Simulation summary

At the SCAN+rVV10 level, a neutral Se vacancy defect (site 4 of 4) in Sn2PtS2Se4 (space group P3m1) (supercell size: 36 atoms, reference: pure elements) (remark: doubtful: it includes the strain energy of another functional's geometry) shows a formation enthalpy of 1.38 eV. At the r2SCAN+SOC level, a neutral Au vacancy defect (site 1 of 2) in Au2Cu4Sn5Bi (space group P3m1) (supercell size: 36 atoms, reference: pure elements) (remark: doubtful: it includes the strain energy of another functional's geometry) shows a formation enthalpy of 1.09 eV.